Calculations on zinc-blende AlAs (space group F-43m) with PBE0 yield a calculated energy band gap of 2.8 eV. In experiments on AlAs (F-43m), the band gap is 2.17 eV (298 K). With PBE+D3(BJ), we obtain for a neutral vacancy on the antimony sublattice (VSb) (5-fold site) in Sb₂Se₃ (space group Pnma, #62) (40-atom cell) a mean outward NN displacement Δr around the defect of -0.067 angstrom and a maximum displacement of a host atom from its unrelaxed position of 0.597 angstrom. Calculations on substitutional gallium on the germanium site (GaGe) in chalcopyrite CaGeN₂ (1 in 8) with DFT-PBEsol yield an a of 5.446 angstrom, a unit-cell parameter c of 7.008 angstrom, a mean dopant-site bond length (CN = 4) of 1.940 angstrom and a volume change per atom of -0.139 %. Calculations on Hf5Zr (space group P-6m2) with DFT-PBEsol yield an E_f of 0.0 eV atom⁻¹. With revPBE+D3(BJ), we obtain for substitutional calcium on the lanthanum site (CaLa) in rock-salt AsLa (6.25% Ca) a DOS within ~0.4 eV of E_F of 0.201 states/eV per atom. With DFT-PBEsol, we obtain for the (100) surface of Hf5NbN6 (space group C2/m) (9.5 Å film) a surface formation energy of 3.0 J m-2. With PBE+D3(BJ), we obtain for a sheet of Mo2S3Se (space group P21/m) (1 layer) a cleavage energy of 0.5 J m-2. Calculations on a (110) slab of cesium lithium chloride (Cs₂LiCl₃) (space group Cmcm, #63) (12.6 Å film) with DFT-PBE yield a mean nearest-neighbor separation of 2.708 angstrom, a film thickness measured between the outermost atomic centers of 11.96 angstrom and a minimum interatomic distance of 2.265 angstrom.